First-principles data

When the metal atom (of those within 4 Å) whose 1s level changes most at interstitial H (charge +1) in a-In-Ga-O (cation ratio In:Ga = 1:1) is calculated with HSE06 ΔSCF on r2SCAN geometries (remark: not checked against measurements; a learned potential made the glass; without the cell's charged background, about 0.2 eV higher per unit of positive charge; some sites include a lasting rearrangement of the glass), the minimum In 3d core-level shift (CLS) across 19 In sites, referenced to the mean In binding energy in the defect-free film is -0.31 eV, the highest In 3d core-level shift among 19 In sites, relative to the mean In 3d binding energy of the defect-free film is 0.78 eV, the ΔEB(In 3d) relative to the In average in the defect-free film (mean of the 13 sites coordinated to 5 O) is 0.40 eV and the ΔEB(In 3d) relative to the In average in the defect-free film (mean of the 5 sites coordinated to 6 O) is 0.13 eV.
When the band of the less bonded N-H stretch of hydrogen-bonded NH2 bonded to Hf and Si (one mode per cell) at the reacting site before the step N-HfCl2(NH2)* + NH3 → N-HfCl(NH2)2* + HCl (earlier: HfCl4 binds at N-H and loses Cl as HCl, then NH3 replaces the grafted group's Cl with NH2, releasing HCl) on β-Si3N4(0001) functionalized with NH2 at 6.0/nm² and NH at 6.0/nm² (computational cell 1.5 nm² in area) is calculated with r2SCAN+rVV10 (remark: such values missed their lab check in r2SCAN+rVV10; rough for a hydrogen-bonded group), the anharmonic frequency (Morse estimate) is 3354 1/cm.
When Zn2SnO4 (P4122) with 12.5% of the Zn sites occupied by Zr (3.1×10²¹ cm⁻³) (uncharged dopants in a regular array, each next to 4 oxygen atoms, r2SCAN lattice as before doping, point symmetry 1 at the dopant, SOC ignored) is calculated with TASK on r2SCAN geometries (remark: not checked against measurements; the host is distorted throughout the cell; another form is close in energy, and other methods may prefer it), the computed center of gravity of the in-gap impurity band relative to the valence-band maximum is 1.69 eV, the computed low-energy edge of the impurity band in the forbidden gap, measured from the VB top is 1.30 eV, the computed in-gap impurity band maximum above the valence band edge is 1.88 eV, the electron filling of the in-gap dopant band is 100 %, the proportion of the impurity-induced gap states residing on zirconium is 6 % and the weight on the first coordination shell of Zr of the impurity band (IB) within the bandgap is 8 %.
We ran HISS on a regular As-As bond with added NH near the interface of Al2O3 on As-terminated In0.5Ga0.5As(001) (depth 1.2 Å in the In0.5Ga0.5As, upper As-terminated (001) face against Al2O3, interface 1) (remark: one site in one model; one charge is only metastable; a lower structure may be missing; the passivant doesn't stay bonded at the defect; includes a wider rearrangement of the stack; the same calculation in HSE06 missed its lab check) and found that its thermodynamic charge-state transition energy (+2/+1) from the valence band top of In0.5Ga0.5As is -0.44 eV.
We ran HSE06 ΔSCF on r2SCAN geometries on a Ga atom (with a share of the trapped electrons; neighbours O at 1.90, 1.94 and 1.95 Å; H at 2.07 Å; nearest metal Ga at 2.57 Å; 1.61 Å from the defect) at an O vacancy holding one H (charge -1; as H on metal; the missing O was bonded to 3 Ga; nearest metals Ga at 1.6 Å, Ga at 1.7 Å, Ga at 2.2 Å, Ga at 3.2 Å and Ga at 3.3 Å) in a-Ga-Zn-O (cation ratio Ga:Zn = 5:1) (remark: not checked against measurements; a learned potential made the glass; metals trap two of the electrons; without the cell's charged background, about 0.2 eV higher per unit of positive charge) and found that its Ga 2p binding energy relative to the average for gallium in the defect-free film is -0.33 eV.
We ran DD-PBE0 on HSE06 geometries on a La-on-Zr substitution paired with a W-on-Hf substitution in HfZrO4 (Pc, #7) (polar orthorhombic phase, Hf and Zr in alternate (001) planes, charge 0, spin 1/2, about C1 symmetry, nucleus: La with 8 O at 2.29 to 2.89 Å, part of the defect, 3.74 Å from the atom with the most spin) (remark: hardly checked against measurements for such a metal; the isotropic part lacks core polarization) and found that its isotropic HFCC for lanthanum-139 is -0.51 MHz and its ¹³⁹La dipolar hyperfine term A_dip (A∥ = A_iso + 2A_dip) is 0.49 MHz.
When an F atom (bonded to Al of the surface; F-surface Al 1.64 Å) of the adsorbed product of the step WF5* → WF4* + F* (earlier: WF6 dissociates at its bond to F) on bare alpha-Al2O3 (0001) (adsorbate coverage of 0.73 per nm²) is calculated with PBEsol ΔSCF on r2SCAN+rVV10 geometries (remark: not checked against measurements; the product may have lower forms), the F 1s core-level shift (CLS) from the line of F bound to W in gas-phase WF6 is -3.82 eV.
We ran r2SCAN on r2SCAN+rVV10 geometries on a surface Hf atom (bonded to 6 O, and to Cl of the adsorbate; 1.4 Å below the adsorbate-free surface's top heavy atom) beside intact adsorbed Cl2 on bare monoclinic HfO2(-111) (coverage 0.76 per nm²) (remark: at best metastable, as a reacted form is lower) and found that its net Bader charge of the hafnium atom in the ground state is 2.61 e and its QTAIM charge of Hf in the presence of the core hole, including the hole's charge is 2.74 e.